First-principles data

Task: estimate the DFT-PBEsol result for the (1 1 0) face of B1 hafnium monocarbide (9.8 Å film).
Answer: mean density of states in a window of roughly ±0.2 eV centred on EF 0.321 states/eV per atom